First-principles data

[r2SCAN+U] Zn3Fe14O24 [Imm2]: density = 5.02 g/cm³, decomposition energy (negative if stable) = 53 meV/atom
[DFT (r2SCAN)] NiAlGe2 [P-3m1]: density = 5.53 g/cm³, decomposition energy (negative if stable) = 23 meV/atom, atomisation energy per atom = 4.32 eV/atom, N(EF) = 0.23 per eV per atom
[DFT (r2SCAN)] Cs2NbVS5 [Cm]: density = 3.41 g/cm³, decomposition energy (negative if stable) = 137 meV/atom, atomisation energy per atom = 4.28 eV/atom, N(EF) = 0.36 per eV per atom
[DFT (r2SCAN)] hexagonal LaFe4Si2 [P6_3/mmc, #194]: density = 6.32 g/cm³, decomposition energy (negative if stable) = -27 meV/atom, atomisation energy per atom = 4.98 eV/atom, N(EF) = 0.38 per eV per atom
[DFT (r2SCAN)] monoclinic SrInRuO5 [P2_1/c, #14]: density = 5.94 g/cm³, decomposition energy (negative if stable) = 128 meV/atom, atomisation energy per atom = 4.89 eV/atom
[r2SCAN+U] rhombohedral ZnSnMo2O6 [R3, #146]: density = 6.59 g/cm³, decomposition energy (negative if stable) = 67 meV/atom
[DFT (r2SCAN)] MgAlGeN3 [Pna21]: density = 4.07 g/cm³, decomposition energy (negative if stable) = 4 meV/atom, atomisation energy per atom = 4.95 eV/atom
[r2SCAN+rVV10] triclinic HgSc2SiO6 [P-1, #2]: density = 5.76 g/cm³, atomisation energy per atom = 6.08 eV/atom
[DFT (r2SCAN)] monoclinic Ca2Ag2SiO5 [C2, #5]: density = 4.35 g/cm³, decomposition energy (negative if stable) = 53 meV/atom, atomisation energy per atom = 5.20 eV/atom
[r2SCAN+rVV10] monoclinic HfW2O6 [P2_1/c, #14]: density = 10.39 g/cm³, decomposition energy (negative if stable) = 26 meV/atom, atomisation energy per atom = 7.20 eV/atom, N(EF) = 0.09 per eV per atom
[DFT (r2SCAN)] orthorhombic MnFe11B6 [Fmm2, #42]: density = 7.34 g/cm³, decomposition energy (negative if stable) = 12 meV/atom, atomisation energy per atom = 5.34 eV/atom, N(EF) = 0.44 per eV per atom
[DFT (r2SCAN)] B20-type manganese monogermanide: density = 7.40 g/cm³, decomposition energy (negative if stable) = 88 meV/atom, atomisation energy per atom = 3.62 eV/atom, N(EF) = 0.41 per eV per atom
[r2SCAN+rVV10] monoclinic PdCrSe3 [Pm, #6]: density = 6.64 g/cm³, decomposition energy (negative if stable) = 42 meV/atom, atomisation energy per atom = 3.81 eV/atom, N(EF) = 0.35 per eV per atom
[DFT (r2SCAN)] orthorhombic IrIn2 [Fddd, #70]: density = 11.69 g/cm³, decomposition energy (negative if stable) = 29 meV/atom, atomisation energy per atom = 4.23 eV/atom, N(EF) = 0.49 per eV per atom
[DFT (r2SCAN)] triclinic BaYZr2O5N [P1, #1]: density = 5.85 g/cm³, decomposition energy (negative if stable) = 104 meV/atom, atomisation energy per atom = 6.93 eV/atom
[r2SCAN+U] orthorhombic SrFe2O5 [Pmc2_1, #26]: density = 4.05 g/cm³, N(EF) = 0.193 per eV per atom